First-principles data

With hybrid DFT (HSE06), we obtain for the point defect Al_Hf in polar orthorhombic HfO2 (Pca21, No. 29) (charge +1, spin 1, about C1 symmetry, nucleus: O with 1 Al at 1.95 Å and 2 Hf at 2.05 to 2.20 Å, 2.42 Å from the atom with the most spin) (remark: a lower, rearranged state exists; the electron may be partly the host's own) a principal component of A(¹⁷O) with the smallest absolute value of -1.69 MHz, an oxygen-17 hyperfine interaction tensor eigenvalue with the middle absolute value of -10.1 MHz, a principal component of A(¹⁷O) with the largest absolute value of -34.0 MHz and a core-polarisation term of the isotropic ¹⁷O HFCC of 11.2 MHz.

Calculations on the Si(NH2)2(OH)-N(SiH3)2 + HF reaction in water (Si–N bond breaking, silicon nitride cluster model) (3 further explicit waters, etchant at 1 mol/L, associative path) with ωB97M-V/SMD//B3LYP-D4 (remark: this method missed its lab check; the change with temperature is unreliable; probably overstates the barrier, as another protonated group would leave first; another path, with a much lower barrier, may be taken instead; ωB97M-V's Si-N barriers are far below those from measured etch rates) yield a maximum Gibbs energy rise from the reactants or any minimum to a later transition state at 80 °C of 75.7 kJ/mol and a log10 of the Eyring rate constant per bond (s⁻¹) at 80 °C and 1 M etchant of 1.7.

With optB88-vdW//rev-vdW-DF2, we obtain for the reaction SiN(CH3)2* + H* → HN(CH3)2* + Si* on Si/Ti-terminated C54-TiSi2(131) (axes a < b < c) (remark: not checked against measurements) a reaction energy with each species adsorbed separately of -0.17 eV.

Calculations on *SiH2CH3 → *SiHCH3 + *H on NiSi2(111) (Si-terminated) with harmonic transition-state theory on rev-vdW-DF2 (remark: this method missed its lab check on barriers) yield a 200 °C forward rate constant, log10(k/s⁻¹) of 4.4, a 300 °C forward rate constant, log10(k/s⁻¹) of 5.8, a 400 °C forward rate constant, log10(k/s⁻¹) of 6.7 and a log10 of the reverse rate constant in s⁻¹ at 300 °C, per site at unit coverages of 6.6.

Calculations on the gas-phase dissociative electron attachment e⁻ + nHexNH2 → CH3CH2CH2CH2CH2CHNH2 + H⁻ (parent molecule: hexylamine) with r2SCAN-D4//ωB97X-D3(BJ) (remark: not checked against measurements) yield a reaction threshold energy from thermochemistry at 0 K of 2.97 eV.

Calculations on a lone Ru adatom on Ru(0001) capped with one pseudomorphic Ag monolayer with RPBE (remark: the same calculation in r2SCAN+rVV10 missed its lab check on metal adatoms; the added element's arrangement is assumed) yield an energy change on adsorbing an isolated atom on the surface (negative if bound) of -2.159 eV.

With r2SCAN+rVV10, we obtain for a surface Al atom (bonded to 5 O; 1.5 Å below the adsorbate-free surface's top heavy atom) beside reacted SiMe3(OH) (split into C2H7OSi (on Al and O) and CH3 (on Al)) on clean α-Al2O3(0001) slab (coverage 0.73 per nm²) (remark: other products may be lower) a d_min(Al–O) of 1.81 Å and an Al-O bond length (max) of 1.88 Å.

Calculations on an ordered monolayer of the carboxylic acid C11H5F17O2 (R-COOH → RCOO* + H*, R = 1H,1H,2H,2H-perfluorodecyl, H* on a surface anion) on bare monoclinic ZrO2(-111) (2.25 molecules per nm², 1 per cell) with r2SCAN+rVV10 on rev-vdW-DF2 geometries (remark: not checked against measurements) yield a per-molecule reaction energy ΔEr (from the uncoated surface and gaseous reactant, ΔEr < 0 favorable) of -3.33 eV.

Calculations on the aqueous equilibrium [MoO2F2(OH)]⁻ + HF ⇌ [MoO2F3(H2O)]⁻ with r2SCAN-D4/SMD//B3LYP-D4 with no outer waters (remark: not checked against measurements, and ωB97M-V/SMD's mean absolute error on binding constants is 8.1 log units) yield a common logarithm of the reaction equilibrium constant at 25 °C of 6.6.

Calculations on the reaction Ca-O + H2O → Ca-OH + H-O of one molecule with one Ca-O bond in CaMgSi2O6 in non-crystalline form (at one 2.24 Å bond picked for a low transition state, with the attacked Ca bonded to 5 O, and the leaving O to 1 Si, 1 Mg and 1 Ca at angles of 99° and 107° to the bond) with r2SCAN on r2SCAN+rVV10 geometries (remark: barely checked against measurements; a learned potential made the glass; other bonds change too; probably about 0.2 eV too low, to judge by coupled cluster on molecules; the search is unsure in glasses with a metal; the attacked bond doesn't fully break) yield a saddle-point energy (isolated molecule + pristine glass taken as zero) of -0.32 eV and an ETS − E(lowest state of the molecule beside the bond) of 0.28 eV.

Calculations on Si on the Ni site at the (111) twin boundary in MnP-type NiSi (substituting for Ni 1.3 Å from the boundary plane, one antisite atom per 1.14 nm²) with DFT (r2SCAN) (remark: not checked against measurements) yield an energy of the segregated solute minus that of the solute on a substitutional site in bulk NiSi of -0.88 eV.

With PBEsol on HSE06 geometries, we obtain for the Cu_Zn–V_Zn complex in wurtzite ZnO (charge -2, spin 1/2, about Cs symmetry, nucleus: Cu with 4 O at 1.82 to 2.08 Å, part of the defect and with the most spin) a site spin magnetisation (Voronoi-cell integration) of 0.552 electrons.

With rev-vdW-DF2, we obtain for the H-transfer step from adsorbed CCHCH(O)CH2CC to the W(110) surface, CCHCH(O)CH2CC* → CCCH2CH(O)CC* + H* (remark: not checked against measurements) a reaction energy with each species adsorbed separately of -0.20 eV.

Calculations on the gas-phase dissociative electron attachment e⁻ + SiH3(SMe) → SiH3⁻ + SMe with r2SCAN-D4//ωB97X-D3(BJ) (remark: not checked against measurements) yield a reaction threshold energy from thermochemistry at 0 K of 2.11 eV.

With r2SCAN ΔSCF, we obtain for an In atom (neighbours O at 2.09, 2.12, 2.14, 2.24, 2.28 and 2.60 Å; nearest metal Zn at 3.12 Å) in am-InGaZnO4 (defect-free, quenched sample 2) (remark: not checked against measurements; a learned potential made the glass) an In 3d core-level shift (CLS) from the mean In binding energy in the pristine film of -0.23 eV.

Calculations on an isolated pair of neutral Li and Hf atoms (lowest electronic state found, relative to the separate atoms) with scalar-relativistic Hartree-Fock (remark: not checked against measurements; lacks spin-orbit coupling, which matters here) yield a two-body interaction energy at 1.3 Å separation of 10.84 eV, a two-body interaction energy at 1.4 Å separation of 7.697 eV, a two-body interaction energy at 1.5 Å separation of 5.606 eV, a two-body interaction energy at 1.6 Å separation of 4.168 eV, a two-body interaction energy at 1.8 Å separation of 2.356 eV and a two-body interaction energy at 2 Å separation of 1.292 eV.

With PBE0-D3(BJ)/SMD//B3LYP-D4, we obtain for the hydrolytic scission of the Si–N linkage of Si(OSiH3)2(NH2)-NHSiH3, a molecular model of silicon oxynitride, facilitated by H3PO4 in aqueous medium (3 further explicit waters, etchant at 1 mol/L, associative path) (remark: this method missed its lab check) a ΔGRC relative to isolated reactants (T = 25 °C) of -0.7 kJ/mol, a Gibbs energy of activation Δ‡G for TS1 measured from the isolated reactants (formation of the Si-O bond, 25 °C) of 15.7 kJ/mol, a G_rel of the 1st intermediate (adduct, T = 25 °C, referenced to separated reactants) of -23.6 kJ/mol, a ΔG‡(TS2, H transfer) measured from the separated reactants at 25 °C of 12.7 kJ/mol, a relative free energy at 25 °C of the adduct formed as the second intermediate, with the sum of the isolated reactants set to zero of -20.2 kJ/mol and a relative Gibbs energy of the third transition state (Si-O bond formation, 25 °C, separated reactants = 0) of 11.0 kJ/mol.

With r2SCAN-D4//ωB97X-D3(BJ), we obtain for dissociative electron attachment to gas-phase CuI yielding I⁻ and Cu (remark: not checked against measurements) a reaction threshold energy from thermochemistry at 0 K of -0.16 eV.

With transition-state theory on ωB97M-V//r2SCAN+rVV10, we obtain for TaCl5 adsorbed on amorphous SiO2 with 4.1 OH per nm² (1.45 nm² cell) (remark: not checked against measurements; one patch of a glass that a learned potential made; the slab has a lower form) an Arrhenius desorption activation energy of the intact molecule at 250 °C of 1.16 eV, a log10 of the molecular desorption rate constant in s⁻¹ at 150 °C of 3.9, a log10 of the molecular desorption rate constant in s⁻¹ at 250 °C of 6.5, a log10 of the molecular desorption rate constant in s⁻¹ at 350 °C of 8.3 and a log10 of the molecular desorption rate constant in s⁻¹ at 450 °C of 9.6.

With DD-PBE0, we obtain for self-trapped holes (peroxide, charge state +2) in amorphous In-Zn-O (In:Zn = 1:5) (mean over sites at the top of the valence band, Fermi level at the conduction band minimum, against the perfect film) (remark: a learned potential made the glass; not checked against measurements, and a related check on crystals missed) a formation energy in charge state +2 of 3.44 eV.

With optB88-vdW//r2SCAN+rVV10, we obtain for the reaction HfCl4 → HfCl3* + Cl* at a full inhibitor layer of hexanethiol (bound by HexSH → C6H13S* + ½ H2; 6.1 per nm²) on bare Cu(111) surface (1.48 nm² cell) (remark: not checked against measurements; an inhibitor lifts off the surface, over an unknown barrier; from a constrained structure, not a true saddle; includes a rearrangement of the surface; the inhibitors move aside, over an unknown barrier; the top may be a constrained point on the way into the layer) a TS energy relative to separated reactants of 1.53 eV, an activation energy from the adsorbed state of 1.92 eV and a ΔETS, inhibited minus uninhibited surface, each at its best site of 2.24 eV.

Calculations on the dissociative (e,2e) reaction of gas-phase RuH2(CO)2 leading to neutral RuH(CO)2 and the H⁺ ion with ωB97M-V//ωB97X-D3(BJ) (remark: not checked against measurements) yield a reaction threshold energy from thermochemistry at 0 K of 16.35 eV.

With RPBE//r2SCAN+rVV10, we obtain for the reaction Si2H6(g) → Si2H5* + H* (dissociative adsorption) at the two atoms of one dimer (bare Si and bare Si) on clean Si(001)-2×1, calculated in a cell of four dimers (1.18 nm² cell) (remark: r2SCAN+rVV10 missed its lab check on barriers) an activation barrier relative to the adsorbed state of 0.22 eV, a transition state energy with respect to the isolated reactants of 0.30 eV, a backward reaction barrier of 1.90 eV and an energetic span δE, max(Ej − Ei) with state j after state i of 0.30 eV.

Calculations on the reaction Al(CH3)2F* → Al(CH3)2* + F* on Al-terminated RuAl(100) with rev-vdW-DF2 yield a d(Al–F) at the transition state for the bond being cleaved of 3.34 Å, a magnitude of the TS imaginary frequency with the slab atoms held fixed of 102 cm⁻¹, a q_Bader(ads) at the TS of -0.54 e and a ZPE correction to the forward barrier of -0.04 eV.

With r2SCAN+rVV10, we obtain for wz-AlN with a cation-site In concentration of 33.3% ((0001) film at -2% biaxial strain, one quasi-random Al32In16N48 cell, lowest unconstrained path found for polarization reversal in 48 formula units) a VTS per cation of 23.75 Å³, a c/a ratio in the transition-state geometry of 1.711 and a computed bandgap (at the transition state) of 2.19 eV.

With hybrid DFT (HSE06), we obtain for an As dangling bond (backed by two Ga and one As) with added H near the interface of Al2O3 on As-terminated GaAs(001) (1.2 Å into the GaAs from interface 2, the lower As-terminated (001) face of GaAs against Al2O3) (remark: one site in one model; a lower structure may be missing; not checked against measurements) an energy gain upon attaching an isolated hydrogen atom with the electron chemical potential at the VBM of GaAs of 2.41 eV, a H binding energy relative to the gas-phase atom (positive when bound, EF midway between the VBM and CBM of GaAs) of 1.79 eV and an energy released on binding a free H atom with the Fermi level at the bottom of the GaAs conduction band of 1.16 eV.

With PBE0-D3(BJ)//ωB97X-D3(BJ), we obtain for the gas-phase protolysis WH2Cp2 + CH3OH → WH2(CH3O)Cp + CpH (remark: the same calculation in ωB97M-V missed its lab check on transition metals' reaction enthalpies) a ΔH of reaction at 298 K of 133.3 kJ/mol.

Calculations on the gas-phase dissociative ionization e⁻ + SiF(NMe2) → Si(NMe2)⁺ + F + 2 e⁻ with ωB97M-V//ωB97X-D3(BJ) (remark: not checked against measurements) yield a reaction threshold energy from thermochemistry at 0 K of 12.64 eV.

With harmonic transition-state theory on rev-vdW-DF2, we obtain for the reaction SiH4* → SiH3* + H* on Ni-terminated δ-Ni2Si(100) (axes b < a < c) precovered with 1.9 (EtCp) per nm² (1.57 nm² cell) (remark: this method missed its lab check on clean surfaces' barriers) a log10 of the reverse rate constant in s⁻¹ at 300 °C, per site at unit coverages of 13.1 and a common logarithm of the reaction probability per surface collision from the gas phase at 300 °C, layer blocking not included of 0.0.

With CCSD(T)//ωB97X-D3(BJ), we obtain for gaseous CdO (name: cadmium monoxide) (remark: not checked against measurements) an anion vertical detachment energy of 2.10 eV.

With DFT (r2SCAN), we obtain for an O atom (neighbours Ga at 1.86 Å (which has 4 O), Zn at 1.96 Å (3 O), Zn at 2.08 Å (4 O), In at 2.16 Å (5 O); 2.44 Å from the defect) at an O vacancy holding two H (charge 0; as two H on metals; the missing O was bonded to 2 In and 2 Zn; nearest metals Zn at 1.9 Å, In at 2.2 Å, Zn at 2.5 Å, In at 2.5 Å and Zn at 3.0 Å) in amorphous In-Ga-Zn-O (In:Ga:Zn = 3:1:1) (remark: such values missed their lab check; a learned potential made the glass) a ¹⁷O QCC (C_Q) of 2.74 MHz and a quadrupolar asymmetry parameter ηQ of 0.20.

With hybrid DFT (HSE06), we obtain for CsCl-type RuSi (Pm-3m) (r2SCAN structure) a mean Fermi velocity vF of 13.1 ×10⁵ m/s.